{"compound": "WMoSTe3", "space_group": "P3m1", "method": "rev-vdW-DF2", "remark": "doubtful: the gap is so narrow that the bands may be inverted", "m_h* (harmonic average over directions) [mₑ]": 1.193}
{"compound": "cryolite-type sodium hexafluoroyttrate", "method": "r2SCAN", "remark": "doubtful", "m_h* (harmonic average over directions) [mₑ]": 8.579}
{"compound": "trigonal ordered AlP₀.₅As₀.₅", "space_group": "P3m1", "system": "+3.6% shear strain between [0001] and [1-100]", "method": "PBE", "m_h* (harmonic average over directions) [mₑ]": 0.353}
{"compound": "trigonal Y₃AlN₄", "space_group": "P3m1", "system": "on the lattice of In3AlN4", "method": "LDA", "remark": "doubtful", "m_h* (harmonic average over directions) [mₑ]": 3.552}
{"compound": "orthorhombic PbIn₂O₄", "space_group": "Ama2", "method": "PBE", "remark": "doubtful", "m_h* (harmonic average over directions) [mₑ]": 1.948}
{"compound": "trigonal GaAl₂AsSb₂", "space_group": "P3m1", "method": "MS2", "m_h* (harmonic average over directions) [mₑ]": 0.165}
{"compound": "trigonal ordered In₀.₂₅Ga₀.₇₅S", "space_group": "P3m1", "method": "PBE+D3(BJ)", "m_h* (harmonic average over directions) [mₑ]": 0.369}
{"compound": "InF3", "space_group": "Pm-3m", "system": "-3.6% biaxial strain in the (001) plane, other dimensions held", "method": "r2SCAN", "remark": "doubtful", "m_h* (harmonic average over directions) [mₑ]": 0.877}
{"compound": "orthorhombic ordered HfSn₀.₅Si₀.₅O₄", "space_group": "Imm2", "method": "PBE", "m_h* (harmonic average over directions) [mₑ]": 1.979, "energy difference ΔE with respect to the Cmm2 ordered configuration [meV atom⁻¹]": -9.421}
{"compound": "paraelectric hexagonal YGaO₃", "method": "LDA", "m_h* (harmonic average over directions) [mₑ]": 1.157}
{"compound": "rhombohedral Rb₂MgC₂O₆", "space_group": "R-3m", "method": "PBEsol", "remark": "doubtful", "m_h* (harmonic average over directions) [mₑ]": 1.778}
{"compound": "hexagonal MoSSe", "space_group": "P6₃mc", "method": "LDA", "m_h* (harmonic average over directions) [mₑ]": 0.804}
{"compound": "cubic ordered Ba₀.₅Sr₀.₅TiO₃", "space_group": "Fm-3m", "system": "+4.5% shear strain between [110] and [001]", "method": "PBE", "m_h* (harmonic average over directions) [mₑ]": 1.233, "ΔE vs. the undeformed cell [meV atom⁻¹]": 9.240, "stress in shear [GPa]": 5.198}
{"compound": "WMo3Te8", "space_group": "Pmm2", "method": "GLLB-SC", "remark": "doubtful", "m_h* (harmonic average over directions) [mₑ]": 0.631}
{"compound": "Si2GeN4", "space_group": "P21/m", "system": "-1% uniaxial strain along [010]", "method": "GFN1-xTB (tight binding)", "m_h* (harmonic average over directions) [mₑ]": 2.098, "ΔE vs. the undeformed cell [meV atom⁻¹]": 1.125, "σ_uniaxial (tensile > 0) [GPa]": -3.059}
{"compound": "orthorhombic ordered Sc₀.₇₅In₀.₂₅N", "space_group": "Cmmm", "system": "-2% uniaxial strain along [001]", "method": "PBE", "m_h* (harmonic average over directions) [mₑ]": 0.374, "ΔE vs. the undeformed cell [meV atom⁻¹]": 5.477, "σ_uniaxial (tensile > 0) [GPa]": -7.368}
{"compound": "monoclinic ordered Cd₀.₄Zn₀.₆Se₀.₄Te₀.₆", "space_group": "Cm", "method": "PBE", "m_h* (harmonic average over directions) [mₑ]": 0.159}
{"compound": "GaB2N3", "space_group": "R32", "method": "LDA", "remark": "doubtful", "m_h* (harmonic average over directions) [mₑ]": 0.896}
{"compound": "Tl2ClI", "space_group": "Amm2", "method": "LDA (VWN)", "m_h* (harmonic average over directions) [mₑ]": 0.346}
{"compound": "monoclinic ordered Hf₀.₅Zr₀.₅O₂", "space_group": "Pc", "system": "at 16 GPa", "method": "GLLB-SC", "m_h* (harmonic average over directions) [mₑ]": 1.533}
{"compound": "Pb2HfTiO6", "space_group": "P4mm", "method": "PBEsol", "m_h* (harmonic average over directions) [mₑ]": 0.524, "G_VRH [GPa]": 49.44, "Young's modulus (Voigt–Reuss–Hill average) [GPa]": 130.9, "relative energy vs. the Amm2 polymorph [meV atom⁻¹]": -10.60}
{"compound": "trigonal ordered AlTe₀.₅Se₀.₂₅S₀.₂₅", "space_group": "P3m1", "method": "PBE+D3", "m_h* (harmonic average over directions) [mₑ]": 0.333}
{"compound": "defect chalcopyrite zinc indium telluride", "method": "LDA", "m_h* (harmonic average over directions) [mₑ]": 0.154}
{"compound": "rutile germania", "system": "-1% biaxial strain in the (001) plane", "method": "PBE", "m_h* (harmonic average over directions) [mₑ]": 1.298, "ΔE vs. the undeformed cell [meV atom⁻¹]": 2.197, "direction-averaged in-plane stress σ_ip (positive for tension) [GPa]": -3.287}
{"compound": "orthorhombic ordered SrZr₀.₂₅Ti₀.₇₅O₃", "space_group": "Pmmm", "system": "at 2 GPa", "method": "PBE", "m_h* (harmonic average over directions) [mₑ]": 1.278}
{"compound": "cubic ordered In₀.₇₅Al₀.₂₅P", "space_group": "P-43m", "system": "+2.4% biaxial strain in the (001) plane, other dimensions held", "method": "WC", "m_h* (harmonic average over directions) [mₑ]": 0.176, "ΔE vs. the undeformed cell [meV atom⁻¹]": 12.17, "direction-averaged in-plane stress σ_ip (positive for tension) [GPa]": 3.472}
{"compound": "monoclinic Sc₂GeSiO₇", "space_group": "Cm", "method": "optB88-vdW", "remark": "doubtful", "m_h* (harmonic average over directions) [mₑ]": 3.008}
{"compound": "orthorhombic GeHf₂O₆", "space_group": "C222", "method": "LDA", "remark": "doubtful", "m_h* (harmonic average over directions) [mₑ]": 2.679}
{"compound": "cubic ordered Sn₀.₂₅Si₀.₇₅C", "space_group": "P-43m", "system": "+1% biaxial strain in the (111) plane", "method": "PBEsol", "m_h* (harmonic average over directions) [mₑ]": 0.607, "ΔE vs. the undeformed cell [meV atom⁻¹]": 3.459, "direction-averaged in-plane stress σ_ip (positive for tension) [GPa]": 4.792}
{"compound": "W2S3Se", "space_group": "P3m1", "system": "+3% uniaxial strain along [11-20]", "method": "PBE", "m_h* (harmonic average over directions) [mₑ]": 0.622}
{"compound": "tetragonal LiLaTi₂O₆", "space_group": "I-42m", "system": "at 3 GPa", "method": "PBE", "remark": "doubtful", "m_h* (harmonic average over directions) [mₑ]": 2.416}
{"compound": "orthorhombic Si₃TiO₈", "space_group": "Cmmm", "method": "AM05+U", "m_h* (harmonic average over directions) [mₑ]": 1.623}